Calculated properties

According to r²SCAN+rVV10, GeIn₄STe₆ (P-3m1) (biaxially strained by -3% in the (0001) plane, cell otherwise fixed) has an electronic density of states near the Fermi level (within about 0.4 eV) of 0.280 states/eV per atom, a strain energy E_s of 19.04 meV atom⁻¹ and an average of the two in-plane principal stresses (tension taken as positive) of -3.493 GPa.
According to DFT (r2SCAN), Pd₈SbP₂ (C2/m) (biaxially strained by +1.5% in the (100) plane, cell otherwise fixed) has an electronic density of states near the Fermi level (within about 0.4 eV) of 0.390 states/eV per atom, a strain energy E_s of 7.820 meV atom⁻¹ and an average of the two in-plane principal stresses (tension taken as positive) of 5.151 GPa.
At the r²SCAN-L level, ZrCrSi₄C₆ (Pmm2) (-1% [001] uniaxial strain) shows an electronic density of states near the Fermi level (within about 0.4 eV) of 0.184 states/eV per atom, a spin polarization around the Fermi energy of 36.93 % and a largest on-site spin moment of 1.914 μB.
According to DFT (LDA), Sr₇Bi₃O₂ (I4/mmm) has an electronic density of states near the Fermi level (within about 0.4 eV) of 0.424 states/eV per atom.
At the DFT (PBEsol) level, Fe2Co2Pt4Ni5 (Cm) shows an electronic density of states near the Fermi level (within about 0.4 eV) of 1.095 states/eV per atom, a spin polarization around the Fermi energy of -50.27 % and a largest on-site spin moment of 2.889 μB.
At the r²SCAN+D3(BJ) level, TaMo3S7Se (P3m1) shows an electronic density of states near the Fermi level (within about 0.4 eV) of 0.183 states/eV per atom.
According to optPBE-vdW, β-MoTe₂ (under an applied pressure of 1 GPa) has an electronic density of states near the Fermi level (within about 0.4 eV) of 0.381 states/eV per atom.
At the DFT (PBEsol) level, TiCo6Si5 (Cmmm) shows an electronic density of states near the Fermi level (within about 0.4 eV) of 0.763 states/eV per atom, a spin polarization around the Fermi energy of -4.45 % and a largest on-site spin moment of 0.236 μB.
At the BEEF-vdW level, Ru₄NiCu₃Al₈ (Amm2) (under biaxial strain of +1% in the (010) plane) shows an electronic density of states near the Fermi level (within about 0.4 eV) of 0.346 states/eV per atom.
According to DFT (r2SCAN), Pt2Co3Ni2Al7 (P2/m) has an electronic density of states near the Fermi level (within about 0.4 eV) of 0.287 states/eV per atom, a spin polarization around the Fermi energy of 2.17 % and a largest on-site spin moment of 1.173 μB.
At the r²SCAN+D3(BJ) level, SbTeSe4 (C2/c) (+0.75% biaxial strain in the (001) plane) shows an electronic density of states near the Fermi level (within about 0.4 eV) of 0.360 states/eV per atom, a strain energy E_s of 0.861 meV atom⁻¹ and an average of the two in-plane principal stresses (tension taken as positive) of 0.670 GPa.
At the DFT (PBEsol) level, TaNbMo₁₂ (R-3) (biaxially strained by +1.5% in the (0001) plane, cell otherwise fixed) shows an electronic density of states near the Fermi level (within about 0.4 eV) of 0.572 states/eV per atom, a strain energy E_s of 12.93 meV atom⁻¹ and an average of the two in-plane principal stresses (tension taken as positive) of 8.480 GPa.
At the DFT (r2SCAN) level, La₂Y₂PtCu₃ (Pmm2) (ordered, space group Pmm2, 75% unlike pairs) shows an electronic density of states near the Fermi level (within about 0.4 eV) of 0.793 states/eV per atom.
According to DFT (PBEsol), TaNb₂Co₂Al₇ (Cm) (remark: doubtful: the average over energy may be far from the value at the Fermi level itself, and can even change the other way) has an electronic density of states near the Fermi level (within about 0.4 eV) of 0.667 states/eV per atom.
According to DFT (r2SCAN), Cu4Ag2PdIn3Sn2 (Pm) (+3% uniaxial strain along [001]) has an electronic density of states near the Fermi level (within about 0.4 eV) of 0.339 states/eV per atom and an axial stress under uniaxial loading (tensile positive) of 1.888 GPa.
According to DFT (PBEsol), FeIrN₄ (P2₁2₁2) has an electronic density of states near the Fermi level (within about 0.4 eV) of 0.460 states/eV per atom.
At the SG4 level, Ti3Ru3IrPt2Sn3 (Imm2) (remark: doubtful: the average over energy may be far from the value at the Fermi level itself, and can even change the other way) shows an electronic density of states near the Fermi level (within about 0.4 eV) of 0.405 states/eV per atom.
According to DFT (LDA), TiNbSi₄ (C2/m) has an electronic density of states near the Fermi level (within about 0.4 eV) of 0.429 states/eV per atom.
At the DFT (r2SCAN) level, Nb₂WSi₃C₆ (P3m1) shows an electronic density of states near the Fermi level (within about 0.4 eV) of 0.366 states/eV per atom.
At the DFT (PBEsol) level, FeBi₂PbO₆ (R3) (ordered, space group R3, 42% unlike pairs) shows an electronic density of states near the Fermi level (within about 0.4 eV) of 0.342 states/eV per atom, a spin polarization around the Fermi energy of -90.39 % and a largest on-site spin moment of 1.633 μB.
According to MS-B86bl, Ta₂MnS₂Se₄ (P3m1) (FM) has an electronic density of states near the Fermi level (within about 0.4 eV) of 0.526 states/eV per atom, a spin polarization around the Fermi energy of 1.11 % and a largest on-site spin moment of 3.245 μB.
At the DFT (PBEsol) level, Mn₃Rh (P-4m2) shows an electronic density of states near the Fermi level (within about 0.4 eV) of 1.106 states/eV per atom and a largest on-site spin moment of 2.026 μB. Experiment gives Mn3Rh (Pm-3m) an ordered moment of 3.5 μB (for Mn, triangular structure, neutron diffraction).
At the DFT (LDA) level, Fe₂Al₃Sn (Fd-3m) shows an electronic density of states near the Fermi level (within about 0.4 eV) of 0.712 states/eV per atom.
At the hybrid DFT (HSE06) level, MnN (I4/mmm) (under biaxial strain of -1% in the (100) plane) shows an electronic density of states near the Fermi level (within about 0.4 eV) of 0.209 states/eV per atom and a largest on-site spin moment of 3.523 μB. Measurements on unstrained MnN (θ, tetragonally distorted rocksalt, I4/mmm) find an ordered moment of 3.3 μB (for Mn, 298 K, neutron powder diffraction).
At the DFT (r2SCAN) level, Sc₂Al₆AsP₃ (Amm2) shows an electronic density of states near the Fermi level (within about 0.4 eV) of 0.284 states/eV per atom.
According to hybrid DFT (HSE06), Zr₄S₆SeTe (P3m1) (same cell size and shape as Pt₄S₆SeTe) has an electronic density of states near the Fermi level (within about 0.4 eV) of 0.148 states/eV per atom.
According to SOGGA, Nb4MoSi3C8 (P3m1) (-0.8% biaxial strain in the (0001) plane) has an electronic density of states near the Fermi level (within about 0.4 eV) of 0.461 states/eV per atom.
At the LAK level, TaIrP (Pnma) shows an electronic density of states near the Fermi level (within about 0.4 eV) of 0.609 states/eV per atom.
At the HSE12+SOC level, Zr₃Ta₅N₆ (C2/m) (same cell size and shape as Ta₅Nb₃N₆) shows an electronic density of states near the Fermi level (within about 0.4 eV) of 0.267 states/eV per atom.
According to DFT (r2SCAN), Hf2Zr2C2SeS (P-6m2) (P-6m2 order with 32% unlike pairs) has an electronic density of states near the Fermi level (within about 0.4 eV) of 0.205 states/eV per atom.
At the HISS level, SrCaPt₆In₄ (P6/mmm) (remark: doubtful) shows an electronic density of states near the Fermi level (within about 0.4 eV) of 0.181 states/eV per atom.
According to OFR2, Mn₃AuN (P-4m2) (under biaxial strain of +3% in the (110) plane) has an electronic density of states near the Fermi level (within about 0.4 eV) of 0.613 states/eV per atom and a largest on-site spin moment of 3.630 μB.